BeZn2MgS4 (I-42m) | r2SCAN+rVV10 | bulk modulus 79 GPa